First-principles data

* Fe_4 cluster on low-cristobalite SiO2(101) with 4.9 single silanol groups per square nanometre, most stable isomer lying flat on the surface: r2SCAN+rVV10 (remark: may include a change of the surface itself) shortest Fe-Fe distance within the cluster 2.27 Å, shortest distance to a surface O atom 2.11 Å, net Bader charge on the cluster 0.19 e, net Hirshfeld spin moment on the cluster 13.8 μB, adhesion energy against the free cluster frozen in this shape (positive if bound) 1.32 eV
* Fe_3 cluster on the clean NiAl(110) surface, most stable isomer lying flat on the surface: r2SCAN+rVV10 shortest Fe-Fe distance within the cluster 2.41 Å, shortest distance to a surface Ni atom 2.32 Å, net Bader charge on the cluster -0.17 e, net Hirshfeld spin moment on the cluster 9.7 μB, adhesion energy against the free cluster frozen in this shape (positive if bound) 7.15 eV